Computed values

Within HSE06 on r²SCAN geometries, an In atom (neighbours O at 2.05, 2.10, 2.15, 2.22 and 2.22 Å; nearest metal Ga at 3.15 Å; 4.66 Å from the defect) at an O vacancy (charge +1; the missing O was bonded to 4 In; nearest metals In at 2.1 Å, In at 2.2 Å, In at 2.5 Å, In at 2.6 Å and In at 3.6 Å) in amorphous In-Ga-Zn-O (In:Ga:Zn = 3:1:1) (remark: not checked against measurements; a learned potential made the glass; the structure isn't a minimum in HSE06; this method's Ga and In couplings were 30 to 70% too small in two measured radicals; the isotropic part lacks core polarization; this form is never the stable one in HSE06) is found to have a ¹¹⁵In hyperfine tensor average (Axx + Ayy + Azz)/3 of 119 MHz, a principal ¹¹⁵In hyperfine coupling constant of least magnitude of 114 MHz, an intermediate-magnitude principal value of the ¹¹⁵In hyperfine tensor of 114 MHz and a ¹¹⁵In hyperfine interaction along the principal axis of strongest coupling of 131 MHz.
Within r²SCAN, an In atom (neighbours O at 2.05, 2.08, 2.16, 2.19 and 2.29 Å; nearest metal In at 3.14 Å; 4.93 Å from the defect) at an O vacancy (charge +1; the missing O was bonded to 1 In, 1 Ga and 2 Zn; nearest metals Ga at 1.8 Å, Zn at 1.9 Å, In at 2.5 Å, Zn at 2.8 Å and Ga at 3.6 Å) in a-InGaZnO₄ cooled at a rate of 3 × 10¹² K/s (remark: not checked against measurements; a learned potential made the glass; it may ionize in a larger cell; this method's Ga and In couplings were 30 to 70% too small in two measured radicals; the isotropic part lacks core polarization; this form is never the stable one in HSE06) is found to have a ¹¹⁵In hyperfine tensor average (Axx + Ayy + Azz)/3 of 194 MHz, a principal ¹¹⁵In hyperfine coupling constant of least magnitude of 190 MHz, an intermediate-magnitude principal value of the ¹¹⁵In hyperfine tensor of 191 MHz and a ¹¹⁵In hyperfine interaction along the principal axis of strongest coupling of 200 MHz.
An In atom (neighbours O at 2.04, 2.08, 2.08 and 2.14 Å; H at 2.17 Å; nearest metal Ga at 3.10 Å; 2.17 Å from the defect) at interstitial H (charge 0; as H on metal; nearest metals Zn at 1.6 Å, In at 2.2 Å, Ga at 2.5 Å, Ga at 3.1 Å and Ga at 3.2 Å) in amorphous In-Ga-Zn oxide (In:Ga:Zn = 1:3:2) was studied in LAK on r²SCAN geometries (remark: a learned potential made the glass; the structure isn't a minimum in HSE06; the isotropic part lacks core polarization; this form is never the stable one in HSE06), where its ¹¹⁵In hyperfine tensor average (Axx + Ayy + Azz)/3 equals -50.8 MHz, its principal ¹¹⁵In hyperfine coupling constant of least magnitude equals -49.2 MHz, its intermediate-magnitude principal value of the ¹¹⁵In hyperfine tensor equals -51.2 MHz and its ¹¹⁵In hyperfine interaction along the principal axis of strongest coupling equals -52.0 MHz.
An In atom (neighbours O at 2.10, 2.14, 2.17, 2.25, 2.25 and 2.33 Å; nearest metal Ga at 3.07 Å; 4.38 Å from the defect) at an O vacancy (charge +1; the missing O was bonded to 3 In and 1 Zn; nearest metals In at 1.4 Å, In at 2.5 Å, In at 2.6 Å, Zn at 2.6 Å and Zn at 3.6 Å) in amorphous In-Ga-Zn-O (In:Ga:Zn = 2:1:1) was studied in r²SCAN (remark: not checked against measurements; a learned potential made the glass; it may ionize in a larger cell; this method's Ga and In couplings were 30 to 70% too small in two measured radicals; the isotropic part lacks core polarization; this form is never the stable one in HSE06), where its ¹¹⁵In hyperfine tensor average (Axx + Ayy + Azz)/3 equals 200 MHz, its principal ¹¹⁵In hyperfine coupling constant of least magnitude equals 197 MHz, its intermediate-magnitude principal value of the ¹¹⁵In hyperfine tensor equals 197 MHz and its ¹¹⁵In hyperfine interaction along the principal axis of strongest coupling equals 204 MHz.
Within r²SCAN, an In atom (neighbours O at 2.14, 2.14, 2.15, 2.16, 2.33 and 2.35 Å; nearest metal In at 3.17 Å; 2.94 Å from the defect) at interstitial H (charge 0; as H on metal; nearest metals Zn at 1.8 Å, Ga at 2.7 Å, Zn at 2.9 Å, In at 2.9 Å and In at 3.2 Å) in amorphous In-Ga-Zn-O (In:Ga:Zn = 1:1:2) (remark: a learned potential made the glass; the structure isn't a minimum in HSE06; this method's Ga and In couplings were 30 to 70% too small in two measured radicals; the isotropic part lacks core polarization; this form is never the stable one in HSE06) is found to have a ¹¹⁵In hyperfine tensor average (Axx + Ayy + Azz)/3 of -37.1 MHz, a principal ¹¹⁵In hyperfine coupling constant of least magnitude of -36.1 MHz, an intermediate-magnitude principal value of the ¹¹⁵In hyperfine tensor of -37.1 MHz and a ¹¹⁵In hyperfine interaction along the principal axis of strongest coupling of -38.1 MHz.
An In atom (neighbours O at 2.08, 2.12, 2.13, 2.15 and 2.17 Å; nearest metal Zn at 3.02 Å; 4.37 Å from the defect) at an O vacancy holding one H (charge 0; as H on metal; the missing O was bonded to 2 In and 2 Zn; nearest metals In at 1.8 Å, In at 2.0 Å, In at 2.5 Å, Zn at 2.5 Å and Zn at 2.8 Å) in amorphous In-Ga-Zn oxide (In:Ga:Zn = 5:1:6) was studied in HSE06 on r²SCAN geometries (remark: not checked against measurements; a learned potential made the glass; it may ionize in a larger cell; this method's Ga and In couplings were 30 to 70% too small in two measured radicals; the isotropic part lacks core polarization; this form is never the stable one in HSE06), where its ¹¹⁵In hyperfine tensor average (Axx + Ayy + Azz)/3 equals 56.4 MHz, its principal ¹¹⁵In hyperfine coupling constant of least magnitude equals 52.9 MHz, its intermediate-magnitude principal value of the ¹¹⁵In hyperfine tensor equals 53.2 MHz and its ¹¹⁵In hyperfine interaction along the principal axis of strongest coupling equals 63.1 MHz.
Within LAK on r²SCAN geometries, an In atom (neighbours O at 2.06, 2.09, 2.17, 2.17 and 2.46 Å; nearest metal Ga at 3.11 Å; 3.68 Å from the defect) at an O vacancy holding one H (charge 0; as H on metal; the missing O was bonded to 2 In and 1 Ga; nearest metals In at 1.9 Å, In at 2.0 Å, Ga at 2.7 Å, In at 3.4 Å and In at 3.6 Å) in amorphous In-Ga mixed oxide with a molar In-to-Ga ratio of 2:1 (remark: not checked against measurements; a learned potential made the glass; it may ionize in a larger cell; the isotropic part lacks core polarization; this form is never the stable one in HSE06) is found to have a ¹¹⁵In hyperfine tensor average (Axx + Ayy + Azz)/3 of 151 MHz, a principal ¹¹⁵In hyperfine coupling constant of least magnitude of 125 MHz, an intermediate-magnitude principal value of the ¹¹⁵In hyperfine tensor of 131 MHz and a ¹¹⁵In hyperfine interaction along the principal axis of strongest coupling of 196 MHz.
Within LAK on r²SCAN geometries, an In atom (neighbours O at 2.10, 2.17, 2.23 and 2.36 Å; H at 1.80 Å; nearest metal Ga at 3.17 Å; 1.8 Å from the defect) at an O vacancy holding one H (charge 0; as H on metal; the missing O was bonded to 1 In, 1 Ga and 1 Zn; nearest metals In at 1.9 Å, Zn at 2.1 Å, Ga at 2.3 Å, In at 3.3 Å and In at 3.4 Å) in amorphous In-Ga-Zn-O (In:Ga:Zn = 2:3:1) (remark: not checked against measurements; a learned potential made the glass; it may ionize in a larger cell; the isotropic part lacks core polarization; this form is never the stable one in HSE06) is found to have a ¹¹⁵In hyperfine tensor average (Axx + Ayy + Azz)/3 of -390 MHz, a principal ¹¹⁵In hyperfine coupling constant of least magnitude of -361 MHz, an intermediate-magnitude principal value of the ¹¹⁵In hyperfine tensor of -398 MHz and a ¹¹⁵In hyperfine interaction along the principal axis of strongest coupling of -410 MHz.
An In atom (neighbours O at 2.09, 2.13, 2.15, 2.20 and 2.28 Å; nearest metal Zn at 3.10 Å; 7.05 Å from the defect) at an O vacancy holding one H (charge 0; as H on metal; the missing O was bonded to 1 In and 3 Ga; nearest metals Ga at 1.8 Å, Ga at 2.0 Å, Ga at 2.4 Å, In at 2.5 Å and Ga at 3.3 Å) in amorphous In-Ga-Zn-O (In:Ga:Zn = 1:4:1) was studied in LAK on r²SCAN geometries (remark: not checked against measurements; a learned potential made the glass; the isotropic part lacks core polarization; this form is never the stable one in HSE06), where its ¹¹⁵In hyperfine tensor average (Axx + Ayy + Azz)/3 equals 127 MHz, its principal ¹¹⁵In hyperfine coupling constant of least magnitude equals 124 MHz, its intermediate-magnitude principal value of the ¹¹⁵In hyperfine tensor equals 124 MHz and its ¹¹⁵In hyperfine interaction along the principal axis of strongest coupling equals 134 MHz.
An In atom (neighbours O at 2.10, 2.15, 2.17, 2.20, 2.21 and 2.21 Å; nearest metal Zn at 2.93 Å; 4.2 Å from the defect) at interstitial H (charge 0; as H on metal; nearest metals Zn at 1.7 Å, In at 2.6 Å, In at 2.7 Å, Zn at 3.0 Å and Ga at 3.0 Å) in amorphous In-Ga-Zn-O (In:Ga:Zn = 3:1:2) was studied in r²SCAN (remark: a learned potential made the glass; the structure isn't a minimum in HSE06; this method's Ga and In couplings were 30 to 70% too small in two measured radicals; the isotropic part lacks core polarization; this form is never the stable one in HSE06), where its ¹¹⁵In hyperfine tensor average (Axx + Ayy + Azz)/3 equals 21.4 MHz, its principal ¹¹⁵In hyperfine coupling constant of least magnitude equals 18.1 MHz, its intermediate-magnitude principal value of the ¹¹⁵In hyperfine tensor equals 18.7 MHz and its ¹¹⁵In hyperfine interaction along the principal axis of strongest coupling equals 27.3 MHz.
Within r²SCAN, an In atom (neighbours O at 2.04, 2.05, 2.05 and 2.15 Å; nearest metal Ga at 3.10 Å; 4.89 Å from the defect) at an O vacancy (charge +1; the missing O was bonded to 1 In and 2 Ga; nearest metals In at 1.9 Å, Ga at 1.9 Å, Ga at 2.3 Å, Ga at 3.1 Å and Ga at 3.7 Å) in amorphous In-Ga oxide (In:Ga = 1:2) (remark: not checked against measurements; a learned potential made the glass; this method's Ga and In couplings were 30 to 70% too small in two measured radicals; the isotropic part lacks core polarization; this form is never the stable one in HSE06) is found to have a ¹¹⁵In hyperfine tensor average (Axx + Ayy + Azz)/3 of 111 MHz, a principal ¹¹⁵In hyperfine coupling constant of least magnitude of 110 MHz, an intermediate-magnitude principal value of the ¹¹⁵In hyperfine tensor of 110 MHz and a ¹¹⁵In hyperfine interaction along the principal axis of strongest coupling of 115 MHz.
An In atom (neighbours O at 2.04, 2.08, 2.15, 2.17 and 2.19 Å; nearest metal Ga at 2.99 Å; 4.38 Å from the defect) at an O vacancy holding one H (charge 0; as H on metal; the missing O was bonded to 2 In, 1 Ga and 1 Zn; nearest metals Zn at 1.9 Å, In at 1.9 Å, Zn at 2.7 Å, In at 2.7 Å and In at 3.5 Å) in amorphous In-Ga-Zn-O (In:Ga:Zn = 4:1:1) was studied in HSE06 on r²SCAN geometries (remark: not checked against measurements; a learned potential made the glass; it may ionize in a larger cell; this method's Ga and In couplings were 30 to 70% too small in two measured radicals; the isotropic part lacks core polarization; this form is never the stable one in HSE06), where its ¹¹⁵In hyperfine tensor average (Axx + Ayy + Azz)/3 equals 57.8 MHz, its principal ¹¹⁵In hyperfine coupling constant of least magnitude equals 56.4 MHz, its intermediate-magnitude principal value of the ¹¹⁵In hyperfine tensor equals 56.6 MHz and its ¹¹⁵In hyperfine interaction along the principal axis of strongest coupling equals 60.4 MHz.
An In atom (neighbours O at 2.04, 2.11, 2.15, 2.15 and 2.17 Å; nearest metal Zn at 3.12 Å; 2.61 Å from the defect) at an O vacancy (charge +1; the missing O was bonded to 3 In and 1 Ga; nearest metals In at 2.4 Å, In at 2.4 Å, In at 2.6 Å, Ga at 2.9 Å and Zn at 3.1 Å) in amorphous In-Ga-Zn oxide (In:Ga:Zn = 1:2:1) was studied in HSE06 on r²SCAN geometries (remark: not checked against measurements; a learned potential made the glass; it may ionize in a larger cell; this method's Ga and In couplings were 30 to 70% too small in two measured radicals; the isotropic part lacks core polarization; this form is never the stable one in HSE06), where its ¹¹⁵In hyperfine tensor average (Axx + Ayy + Azz)/3 equals 102 MHz, its principal ¹¹⁵In hyperfine coupling constant of least magnitude equals 100 MHz, its intermediate-magnitude principal value of the ¹¹⁵In hyperfine tensor equals 102 MHz and its ¹¹⁵In hyperfine interaction along the principal axis of strongest coupling equals 103 MHz.
An In atom (neighbours O at 2.06, 2.13, 2.14, 2.19 and 2.20 Å; nearest metal Zn at 2.92 Å; 3.22 Å from the defect) at an O vacancy (charge +1; the missing O was bonded to 1 In and 3 Zn; nearest metals Zn at 1.7 Å, In at 1.8 Å, Zn at 2.2 Å, Zn at 2.7 Å and In at 3.2 Å) in amorphous In-Zn mixed oxide with a molar In-to-Zn ratio of 1:2 was studied in LAK on r²SCAN geometries (remark: not checked against measurements; a learned potential made the glass; it may ionize in a larger cell; the isotropic part lacks core polarization; this form is never the stable one in HSE06), where its ¹¹⁵In hyperfine tensor average (Axx + Ayy + Azz)/3 equals 151 MHz, its principal ¹¹⁵In hyperfine coupling constant of least magnitude equals 147 MHz, its intermediate-magnitude principal value of the ¹¹⁵In hyperfine tensor equals 148 MHz and its ¹¹⁵In hyperfine interaction along the principal axis of strongest coupling equals 158 MHz.
An In atom (neighbours O at 2.03, 2.05, 2.14, 2.16 and 2.46 Å; nearest metal Zn at 2.90 Å; 4.42 Å from the defect) at an O vacancy (charge +1; the missing O was bonded to 2 In, 1 Ga and 1 Zn; nearest metals Ga at 1.8 Å, Zn at 2.0 Å, In at 2.5 Å, In at 3.0 Å and Ga at 3.5 Å) in amorphous In-Ga-Zn oxide (In:Ga:Zn = 5:1:3) was studied in HSE06 on r²SCAN geometries (remark: not checked against measurements; a learned potential made the glass; this method's Ga and In couplings were 30 to 70% too small in two measured radicals; the isotropic part lacks core polarization; this form is never the stable one in HSE06), where its ¹¹⁵In hyperfine tensor average (Axx + Ayy + Azz)/3 equals -23.1 MHz, its principal ¹¹⁵In hyperfine coupling constant of least magnitude equals -22.7 MHz, its intermediate-magnitude principal value of the ¹¹⁵In hyperfine tensor equals -23.2 MHz and its ¹¹⁵In hyperfine interaction along the principal axis of strongest coupling equals -23.5 MHz.
Within LAK on r²SCAN geometries, an In atom (neighbours O at 2.04, 2.14 and 2.17 Å; nearest metal In at 3.27 Å; 1.9 Å from the defect) with the most spin in its sphere at an O vacancy (charge +1; the missing O was bonded to 4 In; nearest metals In at 1.9 Å, In at 2.2 Å, In at 2.2 Å, In at 2.7 Å and In at 4.0 Å) in In₂O₃ in the amorphous phase (remark: not checked against measurements; a learned potential made the glass; it may ionize in a larger cell; the isotropic part lacks core polarization; this form is never the stable one in HSE06) is found to have a ¹¹⁵In hyperfine tensor average (Axx + Ayy + Azz)/3 of 3626 MHz, a principal ¹¹⁵In hyperfine coupling constant of least magnitude of 3534 MHz, an intermediate-magnitude principal value of the ¹¹⁵In hyperfine tensor of 3539 MHz and a ¹¹⁵In hyperfine interaction along the principal axis of strongest coupling of 3806 MHz.